* clean (100) surface of TiN, reaction [C2H5O]* + Ru(PhEt)(Et-chd) → [C2H5O]Ru(PhEt)* + Et-chd (Ru(PhEt)(Et-chd) = (1-ethyl-1,4-cyclohexadiene)(ethylbenzene)ruthenium) at a full inhibitor layer of ethanol (bound by EtOH → C2H5O* + ½ H2; 6.7 per nm²), less one molecule per cell,, 1.78 nm² cell: optB88-vdW//r2SCAN+rVV10 (remark: not checked against measurements; from a constrained structure, not a true saddle) ΔE‡ relative to the separated reactants 3.14 eV
* clean Ru(0001), reaction [C6H5N]H* + HfCpCl3 → [C6H5N]Hf(C5H5)Cl2* + HCl (HfCpCl3 = trichloro(cyclopentadienyl)hafnium) at a full inhibitor layer of aniline (bound by aniline → C6H6N* + ½ H2; 1.9 per nm²), 1.57 nm² cell: r2SCAN+rVV10 (remark: not checked against measurements; a higher saddle may lie on the way; from a constrained structure, not a true saddle; the true top may be higher) ΔE‡ relative to the separated reactants -0.77 eV, activation barrier from the adsorbed state 1.80 eV